formula, space group, functional, remark, result
Ti8As2S9, C2/m, r²SCAN, the magnetic order is undecided, largest atomic magnetic moment 0.37 μB; spontaneous magnetization 0.00 T; Fermi-level spin polarization magnitude 0.00 %; min(E_non-FM) − EFM -3 meV per magnetic atom
Sc2Co2Mg3O8, "Fmmm, no. 69", HSE, -, largest atomic magnetic moment 2.59 μB; spontaneous magnetization 0.00 T; min(E_non-FM) − EFM -86.1 meV per magnetic atom
V19TiO20, "P-1, no. 2", r²SCAN+U, -, largest atomic magnetic moment 2.21 μB; spontaneous magnetization 0.00 T
TiMn2NiO6, "R-3, no. 148", r²SCAN+U, -, largest atomic magnetic moment 4.09 μB; spontaneous magnetization 0.00 T; min(E_non-FM) − EFM -30 meV per magnetic atom
FeCoB2, Pmc21, r²SCAN, the magnetic order is undecided, largest atomic magnetic moment 1.76 μB; spontaneous magnetization 0.00 T; Fermi-level spin polarization magnitude 0.00 %; min(E_non-FM) − EFM -3 meV per magnetic atom
Co7CaF16, "I422, no. 97", r²SCAN+U, -, largest atomic magnetic moment 2.71 μB; spontaneous magnetization 0.14 T; min(E_non-FM) − EFM -10 meV per magnetic atom
SmTcGe, P4/nmm, r²SCAN, 4f moments left out, largest atomic magnetic moment 0.63 μB; spontaneous magnetization 0.06 T; Fermi-level spin polarization magnitude 31 %; min(E_non-FM) − EFM 13 meV per magnetic atom
CuPt2O3, P2/m, r²SCAN, the magnetic order is undecided, largest atomic magnetic moment 0.43 μB; spontaneous magnetization 0.10 T; Fermi-level spin polarization magnitude 56 %; min(E_non-FM) − EFM 0.0 meV per magnetic atom
Cu10Ag12Li12Te3I32, "P2, no. 3", r²SCAN+rVV10, the magnetic order is undecided, largest atomic magnetic moment 0.06 μB; spontaneous magnetization 0.00 T; Fermi-level spin polarization magnitude 9 %; min(E_non-FM) − EFM 0.0 meV per magnetic atom
Al5CuO9, "P-3, no. 147", HSE, the magnetic order is undecided, largest atomic magnetic moment 1.12 μB; spontaneous magnetization 0.18 T; min(E_non-FM) − EFM 0.0 meV per magnetic atom
V2PTe2, R-3m, r²SCAN+rVV10, the magnetic order is undecided, largest atomic magnetic moment 1.34 μB; spontaneous magnetization 0.00 T; Fermi-level spin polarization magnitude 0.00 %
Ge7V3O20, Cmmm, r²SCAN+U, -, largest atomic magnetic moment 0.82 μB; spontaneous magnetization 0.00 T; min(E_non-FM) − EFM -8 meV per magnetic atom